Simulation summary

crystal & system & functional & remark & conduction band minimum below the vacuum level [eV] \\
\hline
W₂SeTe₃ & 2D form, +3% uniaxial strain in its plane, at right angles to a shortest lattice vector & DFT (r2SCAN) & doubtful & 3.76 \\
Sn₃HfS₇Se & 2D form, on the lattice of TiSn3S7Se & DFT (PBE) & - & 5.78 \\
SnSSe & 2D form, -1.6% biaxial strain in its plane & DFT (PBEsol) & doubtful & 5.30 \\
Bi₅SbSeTe₈ & 2D form, -1% biaxial strain in its plane & DFT (PBEsol) & - & 4.38 \\
Sn₂SSe & 2D form & DFT (PBE) & doubtful & 3.35 \\
PbBr2 & sheet & DFT (PBE) & - & 4.58 \\
MnPS₃ & 2D form & DFT (r2SCAN) & not the ground state & 4.86 \\
GaInS₂ & 2D form, on the lattice of InGaSe2 & hybrid DFT (HSE06) & - & 4.79 \\
Sn₃GeS₈ & 2D form, +3% uniaxial strain along a shortest lattice vector & hybrid DFT (HSE06) & - & 5.35 \\
MoWO₆ & 2D form, +0.5% uniaxial strain along a shortest lattice vector & revTPSS & doubtful & 6.83 \\
BiAsSe2Te & sheet & DFT (PBE) & doubtful & 4.95 \\
PbO & 2D form, +1.5% biaxial strain in its plane & r2SCAN+rVV10+SOC & - & 2.03 \\
SnO & sheet, +1% uniaxial strain along a shortest lattice vector, other dimensions held & DFT (r2SCAN) & - & 2.34 \\
PtSnS₄ & 2D form & PW91 & - & 4.95 \\
MoSeTe & 2D form & DFT (PBE) & - & 3.86 \\
In2TeSe & sheet & DFT-LDA & doubtful & 4.33 \\